compound, system, theory, remark, result
amorphous In-Ga-Zn oxide (In:Ga:Zn = 2:2:1), "O atom (bonded to 2 In and 1 Ga; to 1 In and 2 Ga without the defect; 3.32 Å from the defect) at interstitial H (charge -1; as a hydroxyl; nearest metals Zn at 2.5 Å, In at 2.6 Å, In at 2.6 Å, Zn at 2.9 Å and Ga at 3.0 Å)", LAK on r2SCAN geometries, "such values missed their lab check; a learned potential made the glass; metals trap two of the electrons, and in HSE06 such forms are almost never as stable as charge +1; includes a lasting rearrangement of the glass; the sign means little, as η is near 1", NQCC C_Q for ¹⁷O 3.96 MHz
Si3N4/GaN structure with polar interfaces, N atom (bonded to 3 Si at 1.71 to 1.84 Å; 5.7 Å into the amorphous Si3N4 from the interface at the Ga face (0001) of GaN) in a stack, HSE, one small model of the interface, ground-state intrinsic atomic orbital charge q_IAO of N -1.08 e
an O vacancy near the interface of amorphous HfO2 on amorphous SiO2, "0.3 Å into the amorphous HfO2 from interface 1, at a site bonded to 1 Hf + 1 Si", r²SCAN, one site in one model; a metastable level in HSE06; a lower structure may be missing; the same calculation in HSE06 missed its lab check, "E(+2/+1) − EV, with EV of amorphous HfO2 3.11 eV"
gaseous NCl2⁺, "singlet, cation of: nitrogen dichloride", r2SCAN-D4//ωB97X-D3(BJ), -, E(triplet) − E(singlet) 0.37 eV